{"formula": "Ca3Ga2O6", "sg": "I4/mmm, #139", "xc": "DD-r2SCANH", "theoretical lowest direct band-gap energy E_dir [eV]": 5.439}
{"formula": "K2PtP2", "sg": "Cmcm", "xc": "LDA", "theoretical lowest direct band-gap energy E_dir [eV]": 0.269}
{"formula": "Rb2BaThS4", "sg": "P2/m, #10", "case": "using the Rb2BaThSe4 cell parameters", "xc": "PBEsol", "theoretical lowest direct band-gap energy E_dir [eV]": 2.429}
{"formula": "BaSr5Si2O10", "sg": "Fmm2, #42", "case": "-3.6% (001) biaxial strain", "xc": "HSE06", "theoretical lowest direct band-gap energy E_dir [eV]": 5.281}
{"formula": "Cs3TeO3F3", "sg": "R3", "xc": "HSE12s+SOC", "theoretical lowest direct band-gap energy E_dir [eV]": 5.161}
{"formula": "Li6S2Se", "sg": "I4/mmm, #139", "case": "+1.5% (001) biaxial strain", "xc": "PBEsol", "theoretical lowest direct band-gap energy E_dir [eV]": 3.299}
{"formula": "Ca3BPO3", "sg": "P63/mmc", "xc": "PBEsol", "theoretical lowest direct band-gap energy E_dir [eV]": 2.492}
{"formula": "SrPb2S3", "sg": "P-3m1", "case": "on the lattice of SrPb2Se3", "xc": "HSE06", "theoretical lowest direct band-gap energy E_dir [eV]": 1.949}
{"formula": "ZnSbO2F", "sg": "P2_1/m, #11", "xc": "HSE06", "theoretical lowest direct band-gap energy E_dir [eV]": 4.115}
{"formula": "SnWMoS6", "sg": "Cm", "case": "+2% uniaxial strain along [010]", "xc": "LDA", "theoretical lowest direct band-gap energy E_dir [eV]": 0.500}
{"formula": "CsYRuH6", "sg": "F-43m, #216", "xc": "LDA", "theoretical lowest direct band-gap energy E_dir [eV]": 1.713}
{"formula": "K5H4Br", "sg": "Immm", "xc": "PBEsol", "theoretical lowest direct band-gap energy E_dir [eV]": 3.483}
{"formula": "Ca2STe", "sg": "R3m, #160", "xc": "r²SCAN", "theoretical lowest direct band-gap energy E_dir [eV]": 2.529}
{"formula": "GaAlB2N4", "sg": "R3m, #160", "case": "pressure: 5 GPa", "xc": "HSE06", "theoretical lowest direct band-gap energy E_dir [eV]": 5.136}
{"formula": "CdZn5O6", "sg": "P31m, #157", "xc": "LMBJ", "theoretical lowest direct band-gap energy E_dir [eV]": 2.408}
{"formula": "Ba2SrPbSe4", "sg": "P2/m", "case": "+2.25% biaxial strain in the (001) plane, other dimensions held", "xc": "B3PW91", "theoretical lowest direct band-gap energy E_dir [eV]": 3.322}
{"formula": "Y2O3", "sg": "P63/mmc", "xc": "DD-PBE0", "theoretical lowest direct band-gap energy E_dir [eV]": 5.820, "measured": "Y2O3 (Ia-3): band gap = 5.6 eV (approximate value)"}
{"formula": "Mg3HgS4", "sg": "P-43m", "case": "-1.5% uniaxial strain along [001]", "xc": "HSE06", "theoretical lowest direct band-gap energy E_dir [eV]": 2.848}
{"formula": "InAlS2", "sg": "C2/c, #15", "xc": "HSE06", "theoretical lowest direct band-gap energy E_dir [eV]": 1.596}
{"formula": "AgYSSe", "sg": "R3m, #160", "xc": "HISS", "theoretical lowest direct band-gap energy E_dir [eV]": 3.680, "m_h* (harmonic average over directions) [mₑ]": 0.361, "C11 [GPa]": 117.4, "C12 [GPa]": 50.51, "C13 [GPa]": 41.93, "C33 [GPa]": 74.75}
{"formula": "Sn3Si5", "sg": "R3m, #160", "case": "pressure: 4 GPa", "xc": "PBEsol", "remark": "doubtful: the gap is so narrow that the bands may be crossed or inverted", "theoretical lowest direct band-gap energy E_dir [eV]": 0.062}
{"formula": "chalcopyrite CuAlTe2", "case": "-3% (100) biaxial strain", "xc": "r2SCAN0", "theoretical lowest direct band-gap energy E_dir [eV]": 2.944, "elastic strain energy [meV atom⁻¹]": 12.90, "direction-averaged in-plane stress σ_ip (positive for tension) [GPa]": -2.547, "measured": "unstrained CuAlTe2 (chalcopyrite, I-42d): band gap = 2.06 eV (300 K)"}
{"formula": "rutile SnO2", "case": "+1.5% biaxial strain in (100), no Poisson relaxation", "xc": "MGGAC", "theoretical lowest direct band-gap energy E_dir [eV]": 1.883, "measured": "unstrained SnO2 (rutile, P42/mnm): band gap = 3.5 eV"}
{"formula": "Li2CaGeSe2S2", "sg": "Fmm2, #42", "xc": "EV93", "theoretical lowest direct band-gap energy E_dir [eV]": 2.121}